DFT results

| Compound | Symmetry | Theory | Result |
|---|---|---|---|
| Ba6Ni5O15 | R32 | r2SCAN+U | Ba 5p orbital occupancy per atom 5.9; centroid of the occupied Ba 5p PDOS (E_VBM = 0) -10.96 eV; Ni 3d orbital occupancy per atom 8.0; centroid of the occupied Ni 3d PDOS (E_VBM = 0) -3.74 eV; O 2p orbital occupancy per atom 5.1; centroid of the occupied O 2p PDOS (E_VBM = 0) -2.47 eV |
| Li2AgPbCl6 | C2/c | r2SCAN+rVV10 | Ag 4d orbital occupancy per atom 9.5; centroid of the occupied Ag 4d PDOS (E_VBM = 0) -3.18 eV; Pb 6s orbital occupancy per atom 2.0; centroid of the occupied Pb 6s PDOS (E_VBM = 0) -6.03 eV; Pb 6p orbital occupancy per atom 1.2; Cl 3p orbital occupancy per atom 5.6 |
| C16H9F4IN4O | P-1 | r2SCAN+rVV10 | N 2p orbital occupancy per atom 3.4; centroid of the occupied N 2p PDOS (E_VBM = 0) -4.59 eV; I 5p orbital occupancy per atom 4.8; centroid of the occupied I 5p PDOS (E_VBM = 0) -1.74 eV; F 2p orbital occupancy per atom 5.2; centroid of the occupied F 2p PDOS (E_VBM = 0) -6.52 eV |
| Ba2NiRhGa6 | R-3m | DFT (r2SCAN) | Ga 4s orbital occupancy per atom 1.2; Ga 4s-band center vs. E_F (occupied states) -6.43 eV; Ga 4p orbital occupancy per atom 2.3; Ga 4p-band center vs. E_F (occupied states) -3.07 eV |
| Ca2Ni2GaC | Immm | DFT (r2SCAN) | C 2p orbital occupancy per atom 3.7; C 2p-band center vs. E_F (occupied states) -3.32 eV |
| Sc4CBiSb | Cmcm | DFT (r2SCAN) | Sc 3d orbital occupancy per atom 1.9; Sc 3d-band center vs. E_F (occupied states) -2.54 eV; C 2p orbital occupancy per atom 3.5; C 2p-band center vs. E_F (occupied states) -3.20 eV; Bi 6s orbital occupancy per atom 1.7; Bi 6s-band center vs. E_F (occupied states) -11.82 eV |
| K8AuI3Br4 | R-3m | r2SCAN+rVV10 | Br 4p orbital occupancy per atom 5.8; centroid of the occupied Br 4p PDOS (E_VBM = 0) -1.59 eV |
| Ce6TiSi2S14 | P3 | DFT (r2SCAN) | Ce 5d orbital occupancy per atom 1.7; Ce 4f orbital occupancy per atom 1.2; centroid of the occupied Ce 4f PDOS (E_VBM = 0) -0.49 eV; Ti 3d orbital occupancy per atom 2.7; centroid of the occupied Ti 3d PDOS (E_VBM = 0) -2.15 eV; Si 3p orbital occupancy per atom 2.1 |
| Ca2AgGe3 | Fmmm | DFT (r2SCAN) | Ag 4d orbital occupancy per atom 9.8; Ag 4d-band center vs. E_F (occupied states) -5.77 eV; Ge 4s orbital occupancy per atom 1.5; Ge 4s-band center vs. E_F (occupied states) -9.16 eV; Ge 4p orbital occupancy per atom 3.4; Ge 4p-band center vs. E_F (occupied states) -3.09 eV |
| Ba2RhPdBi4 | Amm2 | r2SCAN+rVV10 | Ba 5p orbital occupancy per atom 6.0; Ba 5p-band center vs. E_F (occupied states) -13.98 eV; Rh 4d orbital occupancy per atom 8.6; Rh 4d-band center vs. E_F (occupied states) -2.22 eV; Pd 4d orbital occupancy per atom 9.4; Pd 4d-band center vs. E_F (occupied states) -3.10 eV |
| C7H12AgBrN2O7S | P-1 | r2SCAN+rVV10 | N 2p orbital occupancy per atom 4.3; centroid of the occupied N 2p PDOS (E_VBM = 0) -6.90 eV; H 1s orbital occupancy per atom 0.5; centroid of the occupied H 1s PDOS (E_VBM = 0) -7.53 eV; S 3p orbital occupancy per atom 1.4; centroid of the occupied S 3p PDOS (E_VBM = 0) -7.31 eV |
| BaAg6F12 | R-3m | DFT (r2SCAN) | Ag 4d orbital occupancy per atom 9.5; centroid of the occupied Ag 4d PDOS (E_VBM = 0) -2.45 eV; Ba 5p orbital occupancy per atom 6.0; centroid of the occupied Ba 5p PDOS (E_VBM = 0) -10.91 eV; F 2p orbital occupancy per atom 5.7; centroid of the occupied F 2p PDOS (E_VBM = 0) -3.80 eV |
| CuMnIrS4 | Imma | DFT (r2SCAN) | S 3p orbital occupancy per atom 4.6; S 3p-band center vs. E_F (occupied states) -4.18 eV |
| TlCuHgCl5 | C2/c | r2SCAN+U+rVV10 | Tl 6s orbital occupancy per atom 2.0; centroid of the occupied Tl 6s PDOS (E_VBM = 0) -2.70 eV; Tl 6p orbital occupancy per atom 0.8; Cu 3d orbital occupancy per atom 9.3; centroid of the occupied Cu 3d PDOS (E_VBM = 0) -3.50 eV; Hg 5d orbital occupancy per atom 10 |
| MnTaSe4 | P2/m | r2SCAN+rVV10 | Mn 3d orbital occupancy per atom 5.3; Mn 3d-band center vs. E_F (occupied states) -3.61 eV; Ta 5d orbital occupancy per atom 3.6; Se 4p orbital occupancy per atom 4.5; Se 4p-band center vs. E_F (occupied states) -3.30 eV |
| KSnAs | P63mc | r2SCAN+rVV10 | K 3p orbital occupancy per atom 6.0; centroid of the occupied K 3p PDOS (E_VBM = 0) -14.88 eV; Sn 5s orbital occupancy per atom 1.6; centroid of the occupied Sn 5s PDOS (E_VBM = 0) -6.68 eV; Sn 5p orbital occupancy per atom 2.5; centroid of the occupied Sn 5p PDOS (E_VBM = 0) -2.76 eV |